r²SCAN predicts that Hf4Zr4In3 (space group Immm) has a Hf-5d N(EF) per eV per Hf atom of 0.63, a Zr-4d N(EF) per eV per Zr atom of 0.80, an In-5s N(EF) per eV per In atom of 0.022 and an In-5p N(EF) per eV per In atom of 0.22.
r²SCAN gives BaLaB₁₂ (space group P4/mmm) a Ba-5d N(EF) per eV per Ba atom of 0.13, a La-5d N(EF) per eV per La atom of 0.32, a La-4f N(EF) per eV per La atom of 0.098 and a B-2p N(EF) per eV per B atom of 0.046.
r²SCAN gives ScHf₂Pd₂ (space group P4/mbm) a Sc-3d N(EF) per eV per Sc atom of 1.17, a Hf-5d N(EF) per eV per Hf atom of 0.96 and a Pd-4d N(EF) per eV per Pd atom of 0.16.
r²SCAN gives ScCo₂IrB (space group P4/mmm) a Sc-3d N(EF) per eV per Sc atom of 0.13, a Co-3d N(EF) per eV per Co atom of 0.48, an Ir-5d N(EF) per eV per Ir atom of 0.27 and a B-2p N(EF) per eV per B atom of 0.088.